First-principles data

1. Y-Sc-Mg compound Y$_{3}$ScMg (C2/m): r2SCAN nearest neighbours (Sc–Sc) 3.27 Å, nearest neighbours (Y–Mg) 3.29 Å
2. Ta-Mn-Ir-Zn compound TaMnIrZn (I$\bar{4}$m2): r2SCAN nearest neighbours (Mn–Zn) 2.68 Å, nearest neighbours (Ta–Ir) 2.68 Å, nearest neighbours (Ta–Mn) 2.68 Å
3. LaCoZn2 (R3m): r2SCAN nearest neighbours (Co–Zn) 2.48 Å, nearest neighbours (Zn–Zn) 2.58 Å, nearest neighbours (La–Co) 2.89 Å
4. Zr$_{2}$TiNi$_{2}$Pd$_{2}$As$_{4}$ (Pm): r2SCAN nearest neighbours (Ni–As) 2.36 Å, nearest neighbours (Pd–As) 2.50 Å, nearest neighbours (Ti–As) 2.50 Å, nearest neighbours (Zr–As) 2.71 Å, nearest neighbours (Zr–Ni) 2.72 Å